Formula; Method; Remark; Result
AgInS2 (101) grown on BaSiO3 (001); r2SCAN+rVV10; -; "work of separation W_sep 0.703 J m⁻²; smallest cross-interface atomic separation 2.16 Å; interface dipole Δ 2.46 eV"
cubic CdSe (110) covered by LaPd3 (100), coincidence cell 2; r2SCAN+rVV10 with HSE06 band edges; this method failed a lab check: a barrier's change between two metals on one substrate; "barrier height ΦBn -0.00672 eV; barrier height ΦBp 1.40 eV"
P-3m1 HfS2(0001) on I41/amd ThSiO4(100); r2SCAN+rVV10 with HSE06 band edges; -; "VBO (HfS2 relative to ThSiO4) 1.16 eV; CBO (HfS2 relative to ThSiO4) -3.80 eV"
CaI2 on Sb2Te3; HSE06 with r2SCAN's spin-orbit shift; -; "calculated energy gap of Sb2Te3 0.718 eV; calculated energy gap of CaI2 4.65 eV"
P-3m1 TiSe2(0001) on P-62m NaO(0001); r2SCAN+rVV10; -; "smallest cross-interface atomic separation 2.90 Å; interface dipole Δ 1.89 eV"
BaF2 (110) with a zinc-blende BN (110) overlayer; r2SCAN+rVV10 with HSE06 band edges; -; "VBO (BN relative to BaF2) 3.47 eV; CBO (BN relative to BaF2) 0.422 eV"
bilayer Nb2AgS4; r2SCAN+rVV10; -; "out-of-plane interlayer stiffness 77.4 GPa/nm; interlayer shear stiffness 10.5 GPa/nm; van der Waals gap (nucleus to nucleus) 3.03 Å"
GaSb (110)/YAs interface; r2SCAN with HSE06 band edges; "this method failed a lab check: a barrier's change between two contacts on one III–V crystal; this method failed a lab check: a barrier's change between two nitrides or other such compounds on Si or Ge"; "barrier height ΦBn 0.427 eV; barrier height ΦBp 0.110 eV"
Cu (100) grown on BaSe (100); r2SCAN+rVV10; this method failed a lab check: work of separation; work of separation W_sep 0.917 J m⁻²
Sb2Te3 (0001) with a GaP (110) overlayer; r2SCAN+rVV10 with HSE06 band edges; -; "VBO (GaP relative to Sb2Te3) -0.574 eV; CBO (GaP relative to Sb2Te3) 1.43 eV"
Pbca HfO2(011) on C2/c Nb2O5(100); r2SCAN+rVV10 with HSE06 band edges; -; "VBO (HfO2 relative to Nb2O5) 0.440 eV; CBO (HfO2 relative to Nb2O5) 2.34 eV"
MoSe2 (0001) with a BaBr2 (001) overlayer; r2SCAN+rVV10 with HSE06 band edges; -; "VBO (BaBr2 relative to MoSe2) -1.09 eV; CBO (BaBr2 relative to MoSe2) 2.70 eV"